| Formula | Symmetry | Case | Theory | d<sub>min</sub>(F–Zn), q = +1 [Å] | off-center distance of the F dopant, charge state +1 [Å] | d<sub>min</sub>(F–Zn), q = -1 [Å] | off-center distance of the F dopant, charge state -1 [Å] |
|---|---|---|---|---|---|---|---|
| S<sub>3</sub>SeZn<sub>4</sub> | P-43m, cubic | substitutional fluorine on the sulfur site, ordered phase of the alloy | DD-RSH-CAM | 1.97 | 0.57 | 1.92 | 1.20 |